Task: estimate the rev-vdW-DF2//r2SCAN+rVV10 result for SiMe3(NMe2) adsorbed on bare amorphous Al2O3 (coverage 0.90 per nm², reacted: split into SiC4H12N (on Al and O) and CH3 (on Al), 1 Si-C bond opened) (remark: not checked against measurements; one small patch, and a learned potential made the glass; other products may be lower).
Answer: reactive adsorption energy relative to the gas-phase molecule (negative = exothermic) -2.30 eV

Q: What does ωB97M-V//r2SCAN+rVV10 give for H$_2$ on clean GaN(10$\bar{1}$0) (coverage 1.01 per nm², reacted: split into H (on N) and H (on Ga), 1 H-H bond opened) (remark: not checked against measurements; other products may be lower)?
A: The reactive adsorption energy relative to the gas-phase molecule (negative = exothermic) is -1.52 eV.